Computed values

[HSE] In4Ga2P3Sb2As (Cm) (remark: doubtful: it includes the strain energy of another functional's geometry): formation energy referenced to the Cm phases of In4Ga2P3Sb3 and In4Ga2P3As3 = 9.540 meV per atom